Computed values

transition-state theory on rev-vdW-DF2//r2SCAN+rVV10 (no better than guessing on published processes) predicts that the initial uptake of HfCl4 after the inhibitor thiophene (100 Pa; a layer with a one-molecule gap in each cell wherever it stays) on bare W(110) versus amorphous Si3N4 with surface densities of 4.3 nm⁻² NH2 and 4.3 nm⁻² NH (P_prec = 10 Pa) (remark: this method missed its lab check on sticking probabilities; first steps on ideal surfaces, not a film's selectivity; one patch of a glass that a learned potential made; the limits are for a further step that takes 1 s or no time; the slab has a lower form; this approach missed its lab check on selectivity; uptake on Si3N4 may be too high; uptake on W(110) may be too high) has a lower limit of the common logarithm of the W(110)-to-Si3N4 uptake-rate ratio at 350 °C of -3.5 and an upper bound for the uptake rate on W(110) relative to that on Si3N4, as log10, at 350 °C of 0.0.